DFT results

WC run on CMn2 (C2/m), spins parallel finished: theoretical band-gap energy = 0.0 eV
hybrid DFT (HSE06) run on Se3 Sn1 Te1 Zn3 (R3m) finished: theoretical band-gap energy = 0.0 eV
HSE03 run on Ti2AlC MAX phase (P63/mmc), +4.5% biaxial strain in the (10-10) plane finished: theoretical band-gap energy = 0.0 eV [measured: unstrained Ti2AlC (MAX phase, P63/mmc): band gap = 0 eV (a metal, no gap)]
DFT (r2SCAN) run on CaAgTeF (P4/nmm), +1% uniaxial strain along [001] finished: theoretical band-gap energy = 1.8 eV